Cu3NbSe3S in R3m, No. 160; r2SCAN; bulk modulus B: 40 GPa